Simulation summary

Within DFT-r2SCAN, the zirconium vacancy on the (100) surface of AuCu3-type Al₃Zr with mixed Al/Zr termination (unreconstructed surface, lowest-energy termination) (remark: not checked against measurements; may include the magnetism of the slab's underside; uses lower magnetic states in which it wasn't relaxed) is found to have a magnitude of the imaginary barrier frequency of 2.0 THz.
Within DFT-r2SCAN, the Nb vacancy on Al-terminated D022 Al3Nb(110) (unreconstructed surface, lowest-energy termination) (remark: not checked against measurements; a lower path may exist; may include the magnetism of the slab's underside; uses lower magnetic states in which it wasn't relaxed) is found to have a size of the imaginary frequency along the reaction coordinate at the transition state, jump across [1̄10] of 2.1 THz.
an adatom of palladium on the Pd–Si-terminated (101̄0) facet of Pd₂Si in the Fe₂P structure (unreconstructed surface, lowest-energy termination) was studied in DFT-r2SCAN (remark: not checked against measurements; the crystal distorts easily, so it may depend on the cell), where its absolute value of the imaginary vibrational frequency at the transition state, along [001] equals 0.8 THz.
Within DFT-r2SCAN, the Si vacancy on Si-terminated fluorite CoSi2(111) (unreconstructed surface, lowest-energy termination) (remark: not checked against measurements; this ideal face wouldn't be stable in equilibrium) is found to have a magnitude of the imaginary barrier frequency of 3.7 THz.
the Ti vacancy on Si-terminated C49 TiSi2(021) (ideal cut) was studied in DFT-r2SCAN (remark: not checked against measurements; its lowest form is Si vacancy plus Ti vacancy plus Si adatom; a lower path may exist; another, rearranged cut of this plane is lower; this ideal face wouldn't be stable in equilibrium), where its absolute value of the imaginary vibrational frequency at the transition state, along [100] equals 2.4 THz.
Within DFT-r2SCAN, the Y vacancy on Al-terminated D019 Al3Y(10-11) (unreconstructed surface, lowest-energy termination) (remark: not checked against measurements; its lowest form is Al vacancy plus Al on Y's site; a lower path may exist; may not be converged with the cell's size; this ideal face wouldn't be stable in equilibrium) is found to have an absolute value of the imaginary vibrational frequency at the transition state, along [010] of 1.1 THz.